Calculated properties

HgTe (P3221) / DFT (PBE) (remark: doubtful) / lattice constant a 4.694 Å
TaMoC2 (P-6m2), neutral Ta vacancy, 36-atom cell, from the pure elements / r2SCAN meta-GGA / defect formation enthalpy ΔHf 4.6 eV
Sr2Ba2IrRhO8 (Amm2) / SCAN (remark: doubtful: it includes the strain energy of another functional's geometry) / formation energy per atom -2.2 eV atom⁻¹
titanium monosilicide (Cmmm), (010) slab, 10.3 Å film / r2SCAN meta-GGA / mean NN distance 2.639 Å / z_max − z_min of the slab's atomic positions 8.408 Å / shortest interatomic distance 2.638 Å